| formula | space group | case | theory | remark | result |
|---|---|---|---|---|---|
| the gas-phase insertion RhCl(PF3)2 + SiH2 → Rh(SiH2Cl)(PF3)2 | - | - | transition-state theory with Eckart tunneling on ωB97M-V//ωB97X-D3(BJ) | this method missed its lab check on rates; in ωB97M-V at 300 °C it's limited by collisions, so only an upper bound; overstated, as the saddle lies below the reactants; may be far slower at low pressure | log10 per-collision reaction probability (HPL, 100 °C) 0.0; log10 per-collision reaction probability (HPL, 200 °C) 0.0; log10 per-collision reaction probability (HPL, 300 °C) 0.0; log10 per-collision reaction probability (HPL, 400 °C) 0.0 |
| rs-MgO (16-f.u. supercell, 4 Mg replaced with Be) | - | one quasi-random cell, (111) film clamped to the lattice of NbN, space group P1, pseudocubic axes a ≤ b ≤ c | LDA | not checked against measurements; the rock-salt cell is probably only metastable; the rock-salt cell is far from its ideal form; for one orientation of the dopants; includes local shifts around the defects | mean polar off-centring of magnesium along the a axis 0.098 Å; mean Mg polar displacement along the b axis 0.092 Å; mean Mg polar displacement ⟨u_c⟩ 0.129 Å; P_ionic from formal oxidation states 26.8 μC/cm2 |
| antiparallel bilayer of MoSi2N4 in AbBcBbA CbBaBbC stacking | - | stacking sequence read from the bottom up, capital letters denote anions | LDA | not checked against measurements | VBM relative to the vacuum level above -5.523 eV; CBM energy referenced to the top-surface vacuum level -3.813 eV |
| hafnium oxide (HfO2) | Pca21 | Si interstitial defect, at the energy minimum of the migration path | PBEsol | a rival form or path lies close; not checked against measurements | lowest principal elastic dipole moment at charge 0 (positive sign: defect expands the lattice) 5.9 eV; P_2 (q = 0), elastic dipole tensor eigenvalue with P_1 ≤ P_2 ≤ P_3 (positive for expansion) 19.2 eV; highest principal component of the elastic dipole tensor, P_max (charge state 0, positive for expansion of the host) 26.9 eV |
| gas-phase dissociative electron attachment e⁻ + SiMe3Br → SiMe3⁻ + Br | - | - | B2GP-PLYP-D3(BJ)//ωB97X-D3(BJ) | not checked against measurements | 0 K thermochemical threshold energy 3.52 eV |
| reaction Zr(N(CH3)2)2(Cp)* → Zr(N(CH3)2)2* + (Cp)* on Si-terminated ZrSi2(021) (axes c < a < b) | - | - | optB88-vdW//rev-vdW-DF2 | this method puts whole depositions too far uphill | Δ_rE for separately adsorbed species 0.75 eV |
| melt-quenched amorphous InGaZnO4 (quench rate 3 K/ps) | - | interstitial H (charge 0; as H on metal; nearest metals Zn at 1.8 Å, Ga at 2.2 Å, Zn at 2.4 Å, Zn at 2.6 Å and Ga at 2.7 Å) | r2SCAN | not checked against measurements; a learned potential made the glass; this form is never the stable one in HSE06 | overall ESR hyperfine broadening from In, Ga and H nuclei (standard deviation σ) 18.6 mT; standard deviation σ of the entire In, Ga and H hyperfine pattern in ESR after removing the nucleus with the largest contribution 5.7 mT; participation ratio (PR) of the spin density as a fraction of a roughly 170-atom cell 0.032 |
| 3-monolayer-thick WSe2 film stacked AbA/BcB/AbA | - | sites labeled bottom to top, uppercase for anions, carriers induced equally by top and bottom gates, Fermi-Dirac occupations at 300 K, frozen geometry | LDA | not checked against measurements; rough if the carriers fill a light pocket | Fermi level measured upward from the valence band edge for a 2D hole concentration of 3×10¹³ cm⁻² -73 meV; Fermi level measured upward from the valence band edge for a 2D hole concentration of 1×10¹³ cm⁻² -12 meV; Fermi level measured upward from the valence band edge for a 2D hole concentration of 0.3×10¹³ cm⁻² 29 meV; Fermi-level offset E_F − E_c at an n-type sheet carrier concentration of 0.3×10¹³ cm⁻² -64 meV; Fermi-level offset E_F − E_c at an n-type sheet carrier concentration of 1×10¹³ cm⁻² -30 meV; Fermi-level offset E_F − E_c at an n-type sheet carrier concentration of 3×10¹³ cm⁻² 6 meV |